Computed values

## Ni5Mo(10-10) surface (P-62m, no. 189), film 7.5 angstroms in thickness
HSE06 results
remark: doubtful: it includes the strain energy of another functional's geometry
surface energy γ: 2.42 J m⁻²

## SnO2(001) surface (Pnma, no. 62), film 11.3 angstroms in thickness
PBEsol results
surface energy γ: 0.72 J m⁻²